Compound  Space group  Method  Remark  ΔH<sub>f</sub> [eV atom⁻¹]
HfZrCa<sub>2</sub>O<sub>6</sub>  R3m  MACE-MPA-0 (machine-learned potential)  -  -3.4
Al<sub>2</sub>YLaO<sub>6</sub>  P-3m1  DFT-LDA  -  -3.6
Zn7S4Se3  R3m  PW91  doubtful: it includes the strain energy of another functional's geometry  -0.8
CuPtTi<sub>2</sub>  P4/mmm  PET-OMat-S (machine-learned potential)  -  -0.5